1. TS2 for aqueous In–Sb hydrolysis of In(OH)2(H2O)-SbH2 (InSb cluster model) by H2O, 3 further explicit waters, in pure water, hydrolysis; at this point: H transfer: ωB97M-V/SMD//B3LYP-D4 central In atomic charge (IAO) 1.57 e, IAO partial charge of the leaving antimony atom -0.09 e